First-principles data

| Compound | Space group | System | Method | Harmonic average of the effective mass of holes over crystal directions [mₑ] |
|---|---|---|---|---|
| BN (boron nitride) | P-6m2, #187 | 2D form, 1 monolayer | r²SCAN+rVV10 | 0.653 |